Simulation summary

DFT-r2SCAN run on cubic TaFeCoAl (F-43m) finished: states at the Fermi level = 0.26 per eV per atom
DFT-r2SCAN run on cubic Sc4RhAl (F-43m) finished: mean Bader charge (Sc) = 1.19 e, mean Bader charge (Rh) = -2.84 e, mean Bader charge (Al) = -1.76 e
r²SCAN+rVV10 run on monoclinic CuNb4Se8 (C2/m) finished: interband ε2 (0.5 eV) = 23, interband ε2 (0.75 eV) = 9.5, interband ε2 (1 eV) = 4.2, interband ε2 (1.25 eV) = 2.1, interband ε2 (1.5 eV) = 2.0, interband ε2 (2 eV) = 5.4
DFT-r2SCAN run on La2MgO4 (Cmce) finished: shear modulus = 78.2 GPa, Young's modulus = 195 GPa, Poisson ratio = 0.25, density = 6.32 g/cm³, hydrostatic bulk modulus = 126 GPa, universal anisotropy index = 0.20
DFT-r2SCAN run on tetragonal UCu2Si2 (I4/mmm) finished: density = 8.83 g/cm³
DFT-r2SCAN run on PrAu3Al7 (R-3c) finished: absorption of a small sphere in water (400 to 700 nm) = 10 μm²/μm³, absorption of a small sphere in water (700 to 1350 nm) = 3.3 μm²/μm³
r²SCAN+U run on trigonal Sr3Fe2ZrO9 (P-3m1) finished: colour CIELAB (L*) = 42, colour CIELAB (a*) = 11, colour CIELAB (b*) = -15, colour CIELAB (C*) = 19
DFT-r2SCAN run on tetragonal ZrPt8 (I4/mmm) finished: shear modulus = 84.8 GPa, Young's modulus = 229 GPa, Poisson ratio = 0.35, density = 19.4 g/cm³, hydrostatic bulk modulus = 254 GPa, universal anisotropy index = 0.36
DFT-HSE06 run on trigonal Sr3MnTi2O9 (P-3m1) finished: calculated band gap = 3.34 eV
r²SCAN+rVV10 run on monoclinic Cu2InTe3 (Cc) finished: resistivity times mean free path along worst axis = 34.7 ×10⁻¹⁶ Ω m²
DFT-r2SCAN run on hexagonal LaMgNi8B2 (P6/mmm) finished: absorption of a small sphere in water (400 to 700 nm) = 19 μm²/μm³, absorption of a small sphere in water (700 to 1350 nm) = 4.0 μm²/μm³
r²SCAN+rVV10 run on triclinic GeTeSe (P1) finished: mean Bader basin volume (Ge) = 18.0 Å³, mean Bader basin volume (Te) = 39.8 Å³, mean Bader basin volume (Se) = 34.6 Å³